- amorphous In-Ga-O with In:Ga = 2:1, In atom (with a share of the trapped electrons; neighbours O at 2.13, 2.19 and 2.40 Å; nearest metal In at 3.12 Å; 4.07 Å from the defect) at an O vacancy holding one H (charge -1; as H on metal; the missing O was bonded to 4 In; nearest metals In at 2.0 Å, In at 2.2 Å, In at 2.4 Å, In at 2.6 Å and Ga at 3.4 Å): r2SCAN meta-GGA (remark: not checked against measurements; a learned potential made the glass; it may ionize in a larger cell; metals trap two of the electrons, and in HSE06 such forms are almost never as stable as charge +1; includes a lasting rearrangement of the glass; without the cell's charged background, about 0.2 eV higher per unit of positive charge; with the core hole its sign may differ) initial-state In 1s core-level shift (CLS) from the mean In binding energy in the defect-free film 0.23 eV, defect-induced initial-state shift in the In 1s binding energy of the same atom -0.13 eV
- a-In–Ga–Zn–O with cation ratio In:Ga:Zn = 3:2:1, In atom (bonded to 6 O; 3.84 Å from the defect) at an O vacancy holding one H (charge -1; as H on metal; the missing O was bonded to 2 In and 1 Ga; nearest metals Ga at 1.7 Å, In at 1.8 Å, In at 2.2 Å, Ga at 3.1 Å and Ga at 3.4 Å): r2SCAN meta-GGA (remark: not checked against measurements; a learned potential made the glass; it may ionize in a larger cell; metals trap two of the electrons, and in HSE06 such forms are almost never as stable as charge +1; without the cell's charged background, about 0.2 eV higher per unit of positive charge; with the core hole its sign may differ) initial-state In 1s core-level shift (CLS) from the mean In binding energy in the defect-free film 0.03 eV, defect-induced initial-state shift in the In 1s binding energy of the same atom -0.02 eV
- amorphous In-Ga-Zn oxide (In:Ga:Zn = 2:3:1), In atom (with a share of the trapped electrons; neighbours O at 2.14, 2.19 and 2.23 Å; nearest metal Ga at 2.99 Å; 1.63 Å from the defect) at an O vacancy (charge 0; the missing O was bonded to 1 In and 2 Ga; nearest metals In at 1.6 Å, Ga at 1.8 Å, Ga at 2.1 Å, In at 2.9 Å and In at 3.6 Å): r2SCAN meta-GGA (remark: not checked against measurements; a learned potential made the glass; with the core hole its sign may differ) initial-state In 1s core-level shift (CLS) from the mean In binding energy in the defect-free film -0.01 eV, defect-induced initial-state shift in the In 1s binding energy of the same atom -0.11 eV
- amorphous In-Ga-O with In:Ga = 3:1, In atom (bonded to 5 O; to 6 O without the defect; 2.41 Å from the defect) at an O vacancy holding one H (charge +1; as H on metal; the missing O was bonded to 3 In and 1 Ga; nearest metals Ga at 2.0 Å, In at 2.1 Å, In at 2.2 Å, In at 2.4 Å and In at 3.6 Å): r2SCAN meta-GGA (remark: not checked against measurements; a learned potential made the glass; without the cell's charged background, about 0.2 eV higher per unit of positive charge; with the core hole its sign may differ) initial-state In 1s core-level shift (CLS) from the mean In binding energy in the defect-free film 0.17 eV, defect-induced initial-state shift in the In 1s binding energy of the same atom 0.21 eV
- amorphous In-Zn-O with In:Zn = 1:1, In atom (neighbours O at 2.07, 2.11, 2.17 and 2.22 Å; H at 1.88 Å; nearest metal Zn at 3.01 Å; 1.88 Å from the defect) at interstitial H (charge -1; as H on metal; nearest metals In at 1.9 Å, Zn at 2.0 Å, In at 2.2 Å, In at 3.0 Å and In at 3.4 Å): r2SCAN meta-GGA (remark: not checked against measurements; a learned potential made the glass; usually not the lowest form at this charge; includes a lasting rearrangement of the glass; without the cell's charged background, about 0.2 eV higher per unit of positive charge; with the core hole its sign may differ) initial-state In 1s core-level shift (CLS) from the mean In binding energy in the defect-free film 0.10 eV, defect-induced initial-state shift in the In 1s binding energy of the same atom 0.27 eV
- amorphous In-Zn-O with In:Zn = 2:1, In atom (bonded to 5 O; 3.64 Å from the defect) at interstitial H (charge +1; as a hydroxyl; nearest metals Zn at 2.3 Å, In at 2.6 Å, In at 2.7 Å, In at 2.8 Å and In at 3.0 Å): r2SCAN meta-GGA (remark: not checked against measurements; a learned potential made the glass; without the cell's charged background, about 0.2 eV higher per unit of positive charge; with the core hole its sign may differ) initial-state In 1s core-level shift (CLS) from the mean In binding energy in the defect-free film 0.29 eV, defect-induced initial-state shift in the In 1s binding energy of the same atom 0.28 eV
- a-In–Ga–Zn–O with cation ratio In:Ga:Zn = 5:1:6, In atom (bonded to 5 O; 2.63 Å from the defect) at an O vacancy with one H 2.1 Å away (charge -1; as H on metal; the missing O was bonded to 2 In and 2 Zn; the metals nearest to the vacant site are In at 1.4 Å, Zn at 2.2 Å, Zn at 2.6 Å, Zn at 2.7 Å and In at 2.7 Å): r2SCAN meta-GGA (remark: not checked against measurements; a learned potential made the glass; the structure isn't a minimum in HSE06; it may ionize in a larger cell; metals trap two of the electrons, and in HSE06 such forms are almost never as stable as charge +1; without the cell's charged background, about 0.2 eV higher per unit of positive charge; with the core hole its sign may differ) initial-state In 1s core-level shift (CLS) from the mean In binding energy in the defect-free film 0.12 eV, defect-induced initial-state shift in the In 1s binding energy of the same atom 0.16 eV
- a-In–Ga–Zn–O with cation ratio In:Ga:Zn = 2:1:1, In atom (bonded to 5 O and 1 H; to 5 O without the defect; 1.98 Å from the defect) at an O vacancy holding one H (charge -1; as H on metal; the missing O was bonded to 1 Ga and 2 Zn; nearest metals Zn at 1.6 Å, Ga at 1.6 Å, Zn at 2.6 Å, Zn at 2.7 Å and Zn at 3.4 Å): r2SCAN meta-GGA (remark: not checked against measurements; a learned potential made the glass; it may ionize in a larger cell; metals trap two of the electrons, and in HSE06 such forms are almost never as stable as charge +1; without the cell's charged background, about 0.2 eV higher per unit of positive charge; with the core hole its sign may differ) initial-state In 1s core-level shift (CLS) from the mean In binding energy in the defect-free film -0.32 eV, defect-induced initial-state shift in the In 1s binding energy of the same atom -0.26 eV